rhombohedral barium bismuth oxide Ba3Bi2O8 (R-3m) by r2SCAN+D3(BJ) => electron effective mass 0.37 electron masses